When an antiparallel bilayer of CdI2-type ZnCl2 on H-MoTe2 with its upper layer shifted 1/6 of the cell's long diagonal from AbA AcB stacking (sites lettered from the bottom, anions in capitals, strained to a common lattice, AbA BaC is at 1/3) is calculated with r²SCAN+rVV10 (remark: not checked against measurements), the E − E(AbA BaC) is 34.33 meV per unit cell, the interlayer distance between facing atomic planes is 3.742 Å and the electrostatic potential jump from the vacuum below to the vacuum above is 97.7 mV.
When Er on Zr's site in ZrSiO4 (space group I41/amd) is calculated with DFT-r2SCAN, the closest erbium–oxygen distance, charge state 0 is 2.14 Å and the distance of the Er atom from the lattice site, charge 0 is 0.10 Å.
We ran HSE06+rVV10 on r²SCAN+rVV10 geometries on single W atom on unsupported 1H-phase MoSe2 monolayer with a Mo vacancy and three of the Se atoms bonded to it also missing, cut from the upper face (remark: not checked against measurements; assumes that the spin changes freely; leaving the opening costs more) and found that its crossing barrier from the upper face to the lower face, with the landed adatom as initial state is 1.98 eV and its penetration barrier from below, relative to the landing site is 1.88 eV.
We ran transition-state theory on rev-vdW-DF2//r²SCAN+rVV10 on the etch step (*NH)(*O)2SiF + CH3F(g) → (*NH)(*O)SiF2 + *OCH3 (CH3F breaking the Si-O back bond; NH in place of one of the site's O neighbours) on α-cristobalite SiO2 cut along the (101) plane and hydroxylated to 4.9 Q³ Si–OH groups per nm² (cell area 1.63 nm²) (remark: r2SCAN+rVV10 missed its lab check on barriers) and found that its log₁₀[r(1 Torr, 25 °C)/s⁻¹] for reaction from the gas phase (r per free site) is -45.8, its log₁₀[r(1 Torr, 250 °C)/s⁻¹] for reaction from the gas phase (r per free site) is -25.6, its log₁₀[r(1 Torr, 600 °C)/s⁻¹] for reaction from the gas phase (r per free site) is -14.6, its base-10 logarithm of the first-order rate constant in s⁻¹ for reaction of the adsorbed reactant at 25 °C is -42.1, its base-10 logarithm of the first-order rate constant in s⁻¹ for reaction of the adsorbed reactant at 250 °C is -19.3 and its base-10 logarithm of the first-order rate constant in s⁻¹ for reaction of the adsorbed reactant at 600 °C is -7.2.
When the band of the Si-H stretch of SiH2 bonded to Ge and Si (2 modes per cell) at the reacting site after the step Si2H6(g) → Si2H5* + H* (at two bonded surface atoms (bare Ge and bare Ge)) on Ge(110) slab with H atoms on the remaining surface sites (1.4 nm² surface cell) is calculated with r²SCAN+rVV10 (remark: the product may have lower forms), the lower end of the band's harmonic frequency range is 2162 cm⁻¹ and the ω_harm (highest mode of the band) is 2185 cm⁻¹.
When Ba-substituted perovskite SrTiO3 (1 Ba on Sr sites per 4 formula units) (Pm phase, (111) thin film with -2% in-plane biaxial strain) is calculated with r²SCAN+rVV10 (remark: not checked against measurements; for one orientation of the dopants), the normalised weight w_O at the valence band edge is 0.99 and the Ti contribution to the conduction band minimum is 0.93.
When the second transition state in the aqueous oxidation of the Ge-Si bond of Ge(SiH3)(OH)2-SiH3 (a cluster model of SiGe) by H2O2 with F⁻ (3 further explicit waters, etchant at 1 mol/L, its parts already together, multistep oxidation; at this point: Si-O forms, Ge-Si breaks and H transfer) is calculated with ωB97M-V/SMD//B3LYP-D4, the central Ge atomic charge (IAO) is 0.37 e and the leaving Si atom charge (IAO) is 1.08 e.
When an O atom (bonded to 1 In and 3 Zn; 2.80 Å from the defect) at an O vacancy holding two H (charge 0; as two H on metals; the missing O was bonded to 4 Zn; nearest metals Zn at 1.9 Å, Zn at 2.0 Å, Zn at 2.1 Å, Zn at 2.1 Å and Zn at 3.7 Å) in amorphous multicomponent oxide with In, Ga and Zn cations in a mole ratio of 1:1:4 is calculated with DFT-r2SCAN (remark: such values missed their lab check; a learned potential made the glass; includes a lasting rearrangement of the glass), the C_Q (e²qQ/h) of ¹⁷O is -1.44 MHz and the EFG asymmetry parameter η is 0.77.
When charge-compensated La/Y co-doped polar orthorhombic ZrO2 (Pca2_1) with La on 3.12% and Y on 3.12% of cation sites and vacancies on 1.56% of O sites (zero stress, single Zr30LaYO63 SQS, lowest-energy unconstrained switching path found, 32 f.u. reversed) is calculated with r²SCAN+rVV10 (remark: not checked against measurements), the ΔEsw (switching barrier) is 32.7 meV per formula unit.
We ran B2GP-PLYP-D3(BJ)//ωB97X-D3(BJ) on gaseous SiF3(Me-amd) (name: (N,N'-dimethylacetamidinato)trifluorosilane) (remark: not checked against measurements; the ion is at best metastable) and found that its vertical detachment energy of the anion is 1.29 eV.
We ran LAK with a full core hole on r²SCAN geometries on an O atom (neighbours Zn at 1.85 Å (which has 4 O), In at 2.13 Å (6 O), In at 2.19 Å (6 O); 3.82 Å from the defect) at an O vacancy (charge 0; the missing O was bonded to 4 In; nearest metals In at 1.7 Å, In at 2.2 Å, In at 2.3 Å, In at 2.6 Å and Zn at 3.1 Å) in amorphous In-Zn oxide (In:Zn = 1:1) (remark: such values missed their lab check; a learned potential made the glass; includes a lasting rearrangement of the glass) and found that its defect-induced shift of the same atom's O K-edge onset is -0.13 eV and its O K-edge absorption centroid shift relative to the same atom without the defect is 0.35 eV.
We ran ωB97M-V//ωB97X-D3(BJ) on the gas-phase dissociative ionization e⁻ + SiCl(NH2)2 → SiCl(NH2) + NH2⁺ + 2 e⁻ (remark: not checked against measurements) and found that its reaction threshold energy from thermochemistry at 0 K is 13.47 eV.